Calculated properties

Experiment gives TiO2 (anatase, I41/amd) an electron mass of 1 m_e (single crystal).
Task: estimate the PBEsol result for rutile titania (remark: doubtful).
Answer: average electron effective mass 0.81 mₑ

Task: estimate the PBE+SOC result for K5NaS3 (space group P-62m).
Answer: average electron effective mass 0.32 mₑ

Task: estimate the LDA result for S1 Sb2 Se1 Te1 (space group R3m) ((0001)-plane biaxial strain: +1.5%).
Answer: average electron effective mass 0.21 mₑ

Task: estimate the PBEsol result for In2Ga3Al3N8 (space group Pm) (+1% biaxial strain in the (100) plane, other dimensions held).
Answer: average electron effective mass 0.17 mₑ